First-principles data

the reaction CHNH2* → CNH2* + H* on Mo(110) was studied in harmonic transition-state theory on r²SCAN+rVV10//rev-vdW-DF2 (remark: the same calculation in rev-vdW-DF2 missed its lab check on barriers), where its log10 of the forward rate constant in s⁻¹ (200 °C) equals 10.4, its log10 of the forward rate constant in s⁻¹ (300 °C) equals 10.9, its log10 of the forward rate constant in s⁻¹ (400 °C) equals 11.2 and its log10 of the backward rate constant in s⁻¹ (300 °C, per site at unit coverages) equals 4.7.
Within harmonic transition-state theory on RPBE//rev-vdW-DF2, the reaction Ru(tmm)(CO)3* → Ru(CH2C(CH)CH2)(CO)3* + H* on Ru(0001) precovered with 7.5 NH per nm² (1.59 nm² cell, tmm: trimethylenemethane) (remark: may be too fast, as any rise to the separated fragments isn't counted; the reactant is unbound in this method, so this means little) is found to have a log10 of the forward rate constant in s⁻¹ (200 °C) of 8.6, a log10 of the forward rate constant in s⁻¹ (300 °C) of 9.4 and a log10 of the forward rate constant in s⁻¹ (400 °C) of 10.0.